optB88-vdW gives the rhombohedral NbTaCN (11-20) surface (#160) (6.3 Å slab) an E_vac − EF of 4.3 eV.
DFT-PBEsol gives the (100) surface of GeSi5 (I-4m2) (5.8 Å film, hydrogen-capped) a z_max − z_min of the non-H nuclei in the slab of 3.873 angstrom and a minimum interatomic distance excluding H atoms of 2.342 angstrom.
HSE06@PBE predicts that monoclinic SnSSe (#8) has a calculated minimum direct energy gap of 1.537 eV.
SevenNet-l3i5 (machine-learned potential) predicts that the (001) surface of orthorhombic LaScO3 (Pnma) (11.3 Å film) has a specific surface energy of 1.0 J/m².
PET-OMat-S (machine-learned potential) predicts that chalcopyrite MgSiP2 (I-42d) has a bulk modulus B of 70 GPa.
PET-OMat-S (machine-learned potential) gives the (001) surface of ZnS (P42/mnm) (15.2 Å film) a specific surface energy of 0.4 J/m².
DFT-PBE gives the orthorhombic CdMg2 (001) surface (#63) (5.0 Å slab) an E_vac − EF of 3.8 eV.
DFT-PBE gives the hexagonal CoAl (11-20) surface (#187) (6.8 Å slab) a magnetic moment of 0.4 Bohr magnetons per atom.